With r2SCAN, we obtain for Nb substituting for Zr (next to 1 Al, 12 Ni and 3 Zr) in Zr3Ni8Al (Cm) (1 in 9) an a-axis lattice constant of 8.341 Å, a unit cell dimension b of 4.816 Å, a lattice parameter c of 8.358 Å, an average distance from the dopant site to its 16 nearest neighbors of 2.859 Å and a change in average atomic volume of -0.648 %.
With HSE06, we obtain for LaO₆PtSb (P312, No. 149) an a-axis lattice constant of 5.254 Å, a lattice parameter c of 5.204 Å, a ρ of 7.364 g/cm3, a nearest-neighbor distance averaged over all atoms of 2.041 Å and a shortest interatomic distance of 1.990 Å.
With r2SCAN, we obtain for O₃SiZn ilmenite an a-axis lattice constant of 4.748 Å and a lattice parameter c of 13.77 Å. Measurements on it find a = 4.746, c = 13.757 Å (ilmenite).
With r2SCAN, we obtain for a Zr-on-vanadium substitution (Zr_V) in α-O₅V₂ (Pmmn, No. 59) (1 in 8) an a-axis lattice constant of 3.543 Å, a unit cell dimension b of 12.20 Å, a lattice parameter c of 4.112 Å, an average distance from the dopant site to its 5 nearest neighbors of 2.070 Å and a change in average atomic volume of -0.317 %.
Calculations on Ni substituting for Pt (4-fold site) in Ca2Pt3AlSi4 (C222) (1 in 9) with r2SCAN yield an a-axis lattice constant of 5.779 Å, a unit cell dimension b of 5.802 Å, a lattice parameter c of 10.34 Å, an average distance from the dopant site to its 4 nearest neighbors of 2.452 Å and a change in average atomic volume of -0.759 %.
Calculations on PPt₃Sr (C2/m, No. 12) with r2SCAN yield an a-axis lattice constant of 8.256 Å, a unit cell dimension b of 8.253 Å and a lattice parameter c of 5.413 Å.
With r2SCAN, we obtain for Mo3Rh (Pm-3n) an a-axis lattice constant of 4.960 Å, a ρ of 10.63 g/cm3, a nearest-neighbor distance averaged over all atoms of 2.553 Å and a mean nearest-neighbour (NN) distance of rhodium for a coordination number of 12 of 2.773 Å.
Calculations on a Sb-on-As substitution (Sb_As) in AsIn₂La₅ (I4/mcm, No. 140) (1 in 4) with r2SCAN yield an a-axis lattice constant of 8.805 Å, a lattice parameter c of 12.88 Å, an average distance from the dopant site to its 10 nearest neighbors of 3.496 Å and a change in average atomic volume of 1.325 %.